Computed values

* amorphous phase of InGaZnO₄ (270 K/ps quench), O atom (bonded to 1 In and 2 Ga; 3.02 Å from the defect) at interstitial H (charge +1; as a hydroxyl; nearest metals Zn at 2.6 Å, Ga at 2.7 Å, In at 2.7 Å, Zn at 2.7 Å and Zn at 2.8 Å): LAK on r2SCAN geometries (remark: such values missed their lab check; a learned potential made the glass) ¹⁷O QCC (C_Q) 4.04 MHz